Calculated properties

r2SCAN meta-GGA gives hexagonal SiC (4H, P6₃mc) with 3.0×10²¹ Al atoms/cm³ occupying 6.25% of the C positions (periodic array of neutral dopants, site beside 4 Si (hexagonal), at the undoped r2SCAN lattice, site symmetry 3m, no spin-orbit coupling) (remark: not checked against measurements; another form is close in energy, and other methods may prefer it; the conduction band edge is ill-defined) a shift on doping of the fourth-lowest level into which the conduction band edge splits (majority spin) of 0.015 eV, a spectral weight of the fourth-lowest level into which the conduction band edge splits (majority spin) of 11 %, a shift on doping of the fifth-lowest level into which the conduction band edge splits (majority spin) of 0.210 eV, a spectral weight of the fifth-lowest level into which the conduction band edge splits (majority spin) of 9.0 %, a shift on doping of the sixth-lowest level into which the conduction band edge splits (majority spin) of 0.389 eV and a spectral weight of the sixth-lowest level into which the conduction band edge splits (majority spin) of 29 %.